Calculated properties

| crystal | symmetry | functional | optical absorption per unit volume of a small spherical particle in water between 400 and 700 nm [μm²/μm³] | optical absorption per unit volume of a small spherical particle in water between 700 and 1350 nm [μm²/μm³] |
|---|---|---|---|---|
| Sc2PtGa8 | P4/mmm | r2SCAN meta-GGA | 12 | 4.2 |